Sn2Sc6C (Fm-3m) by MGGAC → density of states within about 0.2 eV of the Fermi level 1.068 states/eV per atom
Ti2Ge (P-62m) by DFT (PBEsol) → density of states within about 0.2 eV of the Fermi level 0.595 states/eV per atom
ZrS (P4/nmm), +1.6% isotropic strain within the (110) plane by TM → density of states within about 0.2 eV of the Fermi level 0.696 states/eV per atom, energy relative to the unstrained cell 8.639 meV/atom, mean in-plane stress, positive in tension 4.584 GPa
InPdRuCd (F-43m), in the unit cell of MgRuPdIn by DFT (r2SCAN) → density of states within about 0.2 eV of the Fermi level 0.405 states/eV per atom, mean Fermi velocity 5.418 10⁵ m/s
Al4Nb2La (I4/mmm) by OFR2 → density of states within about 0.2 eV of the Fermi level 0.835 states/eV per atom
Pt, +0.75% isotropic strain within the (111) plane by hybrid DFT (HSE06) → density of states within about 0.2 eV of the Fermi level 1.379 states/eV per atom, mean Fermi velocity 5.137 10⁵ m/s
NbLaSi3 (P63/mmc) by DFT (r2SCAN) → density of states within about 0.2 eV of the Fermi level 0.455 states/eV per atom
Sn2PtCdO6 (Cmmm), at a pressure of 3 GPa by DFT (PBEsol) → density of states within about 0.2 eV of the Fermi level 0.071 states/eV per atom
eta-Sn4Au (Ccce) by optB88-vdW → density of states within about 0.2 eV of the Fermi level 0.442 states/eV per atom
SnAg2Au3 (R32) by DFT (r2SCAN) → density of states within about 0.2 eV of the Fermi level 0.244 states/eV per atom, Drude plasma energy (mean over directions) 5.583 eV, Drude plasma energy (in the basal plane) 5.634 eV, Drude plasma energy (along c) 5.480 eV, resistivity times mean free path, ρλ (mean over directions) 15.08 10⁻¹⁶ Ω m², resistivity times mean free path, ρλ (in the basal plane) 14.12 10⁻¹⁶ Ω m²
Sc5Co4Cu (P4/mmm) by WC → density of states within about 0.2 eV of the Fermi level 0.524 states/eV per atom
Rh3Cr (Pm-3m) by rVV10+SOC → density of states within about 0.2 eV of the Fermi level 0.981 states/eV per atom, largest spin moment on one atom 1.800 μB, largest orbital moment on one atom, in size 0.022 μB
GaSnCu2P4 (I-4) by BEEF-vdW → density of states within about 0.2 eV of the Fermi level 0.508 states/eV per atom
tetragonal MoB by OFR2 → density of states within about 0.2 eV of the Fermi level 0.336 states/eV per atom
ZrHfGe (P4/nmm) by HSEsol → density of states within about 0.2 eV of the Fermi level 0.531 states/eV per atom
Ta3Be2 (P4/mbm), on the lattice of Ta3B2 by DFT (LDA) → density of states within about 0.2 eV of the Fermi level 0.783 states/eV per atom